{"compound": "clean MgO(100) slab", "system": "surface Mg atom (bonded to H and 5 O; level with the adsorbate-free surface's top heavy atom; one of 2 alike) beside intact adsorbed SiH3(NiPr2), 0.71 nm⁻² coverage", "method": "PBEsol ΔSCF on r2SCAN+rVV10 geometries", "remark": "its lab check passed, but had no case like this", "ΔBE(Mg 2p3/2) vs. the substrate peak [eV]": 0.42}